First-principles data

Calculations on GaCuTeSe (No. 9) with HSE06 with spin-orbit coupling yield an excess of the least direct gap over the band gap by HSE06 with spin-orbit coupling of 0.00 eV and a narrowing of HSE06's band gap by spin-orbit coupling of 0.14 eV.

Calculations on Pb2SrS3 (No. 71) with HSE06 with spin-orbit coupling yield an excess of the least direct gap over the band gap by HSE06 with spin-orbit coupling of 0.00 eV and a narrowing of HSE06's band gap by spin-orbit coupling of 0.62 eV.

Calculations on AgLi2Sb (No. 63) with HSE06 with spin-orbit coupling yield an excess of the least direct gap over the band gap by HSE06 with spin-orbit coupling of 0.02 eV and a narrowing of HSE06's band gap by spin-orbit coupling of 0.03 eV.

With HSE06 with spin-orbit coupling, we obtain for BiNaTeS (No. 160) an excess of the least direct gap over the band gap by HSE06 with spin-orbit coupling of 0.00 eV and a narrowing of HSE06's band gap by spin-orbit coupling of 0.94 eV.

With HSE06 with spin-orbit coupling, we obtain for Pb2O3 (No. 162) an excess of the least direct gap over the band gap by HSE06 with spin-orbit coupling of 0.44 eV and a narrowing of HSE06's band gap by spin-orbit coupling of 0.07 eV.

Calculations on Be2HgTe3 (No. 9) with HSE06 with spin-orbit coupling yield an excess of the least direct gap over the band gap by HSE06 with spin-orbit coupling of 0.17 eV and a narrowing of HSE06's band gap by spin-orbit coupling of 0.30 eV.

With HSE06 with spin-orbit coupling, we obtain for chalcopyrite InGaP2 (I-42d) an excess of the least direct gap over the band gap by HSE06 with spin-orbit coupling of 0.00 eV and a narrowing of HSE06's band gap by spin-orbit coupling of 0.03 eV.

Calculations on MgCa3Te4 (No. 139) with HSE06 with spin-orbit coupling yield an excess of the least direct gap over the band gap by HSE06 with spin-orbit coupling of 0.14 eV and a narrowing of HSE06's band gap by spin-orbit coupling of 0.30 eV.